r2SCAN molecular dynamics gives one impact of a neutral 25 eV Ne atom on HfO<sub>2</sub>(-111) (monoclinic, clean surface) (incident along the normal, aimed at a point 0.1 Å from the highest Hf atom, on a line that passes 1.69 Å from O at the top and 0.10 Å from Hf 0.9 Å below the top, slab at 0 K, depths below the host's highest atom, negative above it) (remark: one trajectory, not a mean) a distance from the projectile to its nearest atom (at 27.3 fs) of 2.15 Å, a distance from the projectile to its nearest atom (at 32.5 fs) of 2.82 Å and a distance from the projectile to its nearest atom (at 37.7 fs) of 3.27 Å.
scalar-relativistic Hartree-Fock gives an isolated pair of neutral Sb and Pb atoms (lowest electronic state found, relative to the separate atoms) (remark: not checked against measurements) an interaction energy (0.4 Å apart) of 9006.0 eV, an interaction energy (0.45 Å apart) of 6331.0 eV, an interaction energy (0.5 Å apart) of 4611.9 eV, an interaction energy (0.6 Å apart) of 2612.6 eV, an interaction energy (0.7 Å apart) of 1528.1 eV and an interaction energy (0.8 Å apart) of 928.2 eV.
r2SCAN+rVV10 predicts that Ce_Hf at the 180° domain wall on (100) in polar orthorhombic HfO<sub>2</sub> (space group Pca2_1) (with the tetragonal pattern kept and the polar layers in register, charge 0, defect at (0, 0, 0) of the non-polar parent's cell, one defect per 51 Å² of wall, wall moving with oxygen staying in its cation tetrahedron) (remark: not checked against measurements; the fixed cell favours places midway through a step; depends on the cell's width) has a barrier for the wall to step through the defect (easier direction) of 0.070 eV, a barrier for the wall to step through the defect (harder direction) of 0.071 eV, a highest overall climb for the wall to pass the defect (easier direction) of 0.413 eV and a highest overall climb for the wall to pass the defect (harder direction) of 0.418 eV.
optB88-vdW//rev-vdW-DF2 predicts that IrO2 (P42/mnm) (remark: not checked against measurements) has a harmonic enthalpy of formation at 298 K (from solid Ir and O2 gas at 1 bar) of -1.003 eV/atom.
r2SCAN with semicore states predicts that an O atom (bonded to 4 In at 2.18 to 2.21 Å) in amorphous In-Ga-Zn-O (In:Ga:Zn = 4:2:3) (defect-free, quenched sample 4) (remark: such values missed their lab check; a learned potential made the glass) has a quadrupole coupling C_Q of ¹⁷O of 1.47 MHz.
r2SCAN+rVV10 predicts that Be-Ti co-doped wurtzite AlN with 16.7% Be and 16.7% Ti on the cation sites (stress-free, one quasi-random Al32Be8Ti8N48 cell) (remark: this method missed its lab check) has an optical permittivity perpendicular to c of 5.08 and an optical permittivity along c of 5.41.
r2SCAN+rVV10 gives the reaction O-MoO2Cl* + H2O → O-MoO2(OH)* + HCl (co-reactant's ligand exchange; following O-H* + MoO2Cl2 → O-MoO2Cl* + HCl; the grafted Mo is bonded to one O and one OH of the surface) on amorphous InGaZnO4 with 6.9 OH per nm² (1.16 nm² cell) (remark: not checked against measurements; one patch of a glass that a learned potential made) an adsorption energy before reaction (negative if bound) of -1.18 eV, a reaction energy (from the separated reactants to the separated products) of 0.34 eV and a reaction energy (from the separated reactants to the separated products, at the best site found) of 0.22 eV.
HSE06 predicts that a B atom occupying an As lattice site in zinc-blende InAs (remark: this charge state isn't settled) has a distance from the B atom to its nearest neighbour, In (charge 0) of 2.26 Å, a displacement of the B atom from the lattice site (charge 0) of 0.02 Å, a distance from the B atom to its nearest neighbour, In (charge -1) of 2.27 Å, a displacement of the B atom from the lattice site (charge -1) of 0.01 Å, a distance from the B atom to its nearest neighbour, In (charge -2) of 2.26 Å and a displacement of the B atom from the lattice site (charge -2) of 0.03 Å.
r2SCAN+rVV10//rev-vdW-DF2 gives the reaction AlH(CH3)2* → Al(CH3)2* + H* on Al/Co-terminated CoAl(110) (remark: the same calculation in rev-vdW-DF2 missed its lab check; it probably has a faster way to split; the slab's lower magnetic state isn't used) an activation barrier from the adsorbed reactant of 0.04 eV and an energy of the transition state relative to the gas-phase reactant of -2.82 eV.
DD-PBE0 on r2SCAN+rVV10 geometries gives rutile-phase TiO<sub>2</sub> containing 1 La and 1 Ta in place of Ti atoms per 16 formula units (lowest arrangement found, stress-free, space group P1) (remark: not checked against measurements; the rutile cell is partly reconstructed; the rutile cell can't hold a distortion that may lower it) a calculated band gap of 3.27 eV.
RPBE//rev-vdW-DF2 gives the reaction MoO(PhEt)* → MoO* + PhEt* on Mo(321) (PhEt: ethylbenzene) an activation barrier from the adsorbed reactant of 0.52 eV.
rev-vdW-DF2 on r2SCAN+rVV10 geometries predicts that one He atom on free-standing graphene with a ten-atom hole (two fused rings) whose 8 rim atoms each carry one H (remark: r2SCAN+rVV10 missed its lab check on the few such cases measured; partly strain, at r2SCAN+rVV10's lattice constant) has an energy relative to the free gas (at the transition state for passing through) of 0.094 eV and a barrier to pass through the sheet from its physisorption well of 0.116 eV.
r2SCAN+rVV10//rev-vdW-DF2 gives the reaction Ru(dmbd)(CO)3* → Ru(CO)3* + dmbd* on Al-terminated RuAl(100) (dmbd: 2,3-dimethylbutadiene) (remark: this method puts whole depositions too far uphill) a reaction energy (each species adsorbed separately) of -2.69 eV.
HISS predicts that an N vacancy near the interface of Si3N4 on Si(111) (2.9 Å into the amorphous Si3N4 from interface 2, at a site bonded to 3 Si, Fermi level at the VBM of Si, against N2 molecules) (remark: one site in one model; includes a wider rearrangement of the stack; not checked against measurements) has a formation energy (charge -1) of 3.16 eV.
LAK + Boltzmann transport with a constant mean free path predicts that Br2 La2 P1 (#164) (r2SCAN structure) (remark: the same calculation in r2SCAN missed its lab check; without dispersion, so weakly bound layers or chains may lie too far apart; so anisotropic that a polycrystal's value can lie far from the mean; numerically unsure, as it hardly conducts in one direction) has an ordinary weak-field Hall coefficient at 295 K (negative if electron-like) (field along a) of -4.65 ×10⁻¹⁰ m³/C, an ordinary weak-field Hall coefficient at 295 K (negative if electron-like) (field along c) of -9.08 ×10⁻¹⁰ m³/C and an ordinary weak-field Hall coefficient at 295 K (negative if electron-like) (averaged over directions) of -6.12 ×10⁻¹⁰ m³/C.
B2GP-PLYP-D3(BJ)//ωB97X-D3(BJ) predicts that the gas-phase ion-pair formation e⁻ + Et2S → CH3CHSCH2CH3⁺ + H⁻ + e⁻ (parent molecule: diethyl sulfide) (remark: not checked against measurements) has a thermochemical threshold energy at 0 K of 9.59 eV.
HSE06 at r2SCAN's lattice predicts that interstitial H next to interstitial O in monoclinic ZrO2 (P21/c) (charge +1, at a 3-fold site of O, C1 symmetry, local vibrational mode: the 2nd highest of 3, shared by the defect's O and H) (remark: its lab check passed, but had no case like this) has a harmonic wavenumber of 986 cm-1.
r2SCAN+rVV10 gives S_Pd substitutional impurity in unsupported 2D penta-PdS<sub>2</sub> (remark: such values missed their lab check) a transition level above valence band (+1/0) of -0.32 eV, a transition level below conduction band (+1/0) of 1.76 eV, a transition level relative to the vacuum level (+1/0) of -6.08 eV, a transition level above valence band (0/-1) of 1.93 eV, a transition level below conduction band (0/-1) of -0.50 eV and a transition level relative to the vacuum level (0/-1) of -3.82 eV.
HSE06-D3(BJ)//r2SCAN+rVV10 with a ωB97M-V cluster correction predicts that the etch step (*O)2SiF2 + HF(g) + HF(g) → (*O)SiF3 + *OH + HF(g) (HF breaking the Si-O back bond, with a second HF as the proton's relay; once the site has reacted with 1 HF) on a-SiO<sub>2</sub> with a free-OH surface coverage of 1.4 groups/nm² (at the Si that starts bonded to F at 1.58, F at 1.58, O at 1.59 and O at 1.60 Å, whose 1.60 Å bond breaks, 1.45 nm² cell) (remark: not checked against measurements; one patch of a glass that a learned potential made; one site of one small amorphous model; the surface is metastable, as it has a lower form) has a reaction energy (from the separated reactants to the separated products) of -0.37 eV and a reaction energy (from the separated reactants to the adsorbed products, before desorption) of -0.82 eV.
r2SCAN+rVV10 predicts that rocksalt Al<sub>0.75</sub>Sc<sub>0.25</sub>N co-doped with 8.33% Zn on the cation sublattice and 8.33% O on the anion sublattice (stress-free, one quasi-random Al32Sc12Zn4N44O4 cell) (remark: not checked against measurements) has a lattice constant a of 4.189 Å.
r2SCAN+rVV10 predicts that an isolated slab of 10 cation layers cleaved from bulk rutile TiO<sub>2</sub> (P42/mnm) along the (001) plane (2×2 cell, with 2 NH3 taken up on each face per 84 Å² cell) (remark: not checked against measurements) has a mean bond length in cation layer 1 (counted from the surface, mean of both faces) of 1.846 Å, a mean bond length in cation layer 2 (counted from the surface, mean of both faces) of 1.902 Å, a mean bond length in cation layer 3 (counted from the surface, mean of both faces) of 1.935 Å, a mean bond length in cation layer 4 (counted from the surface, mean of both faces) of 1.938 Å and a mean bond length in cation layer 5 (counted from the surface, mean of both faces) of 1.942 Å.
CCSD(T)//ωB97X-D3(BJ) gives the gas-phase ligand-exchange reaction IrF<sub>6</sub> + AlH(CH<sub>3</sub>)<sub>2</sub> → IrHF<sub>5</sub> + Al(CH<sub>3</sub>)<sub>2</sub>F (remark: not checked against measurements; strong spin-orbit coupling is left out) a reaction enthalpy at 298 K of -219.2 kJ/mol.
r2SCAN + harmonic transition-state theory predicts that an O₂Si≡Si• centre near the SiO<sub>2</sub>/Si(001) interface, model 2 (0.9 Å into the amorphous SiO2 from interface 1, total charge +1, reaction: Si-H + H in a bond of the channel → bare Si + H2) (remark: one path at one site in one model; the bonds that change differ from those named; only H's modes are counted; no tunnelling; the same calculation in HSE06 missed its lab check) has a kinetic isotope effect on the forward rate, hydrogen over deuterium (at 125 °C) of 2.9 and a kinetic isotope effect on the forward rate, hydrogen over deuterium (at 400 °C) of 2.0.
rev-vdW-DF2 gives the reaction Mo(N(CH3)2)3(NH2)* → Mo(N(CH3)2)3* + NH2* on Mo/N-terminated β-Mo2N(001) a Mo-N distance in the transition state (breaking bond) of 3.42 Å, a magnitude of the transition state's imaginary frequency (rigid slab) of 71 cm-1, a net Bader charge on the adsorbate in the transition state of -0.81 e and a zero-point correction to the forward barrier of -0.07 eV.